ordered AlAs$_{0.5}$Sb$_{0.5}$ (P$\bar{4}$m2, No. 115); DFT (PBEsol); cell volume per atom 26 Å3/atom